DFT results

Crystal; Case; Method; Remark; ΔE_ads (negative for stable adsorption) [eV]
atomic Cl adsorbed on Si-terminated TaSi2(10-12) precovered with 17.7 Ta per nm²; 1.53 nm² cell; RPBE//rev-vdW-DF2; "the same calculation in rev-vdW-DF2 missed its lab check on clean surfaces; the surface itself rearranges; an adsorbed state may be short-lived; the layer has a lower arrangement that the search missed"; -4.43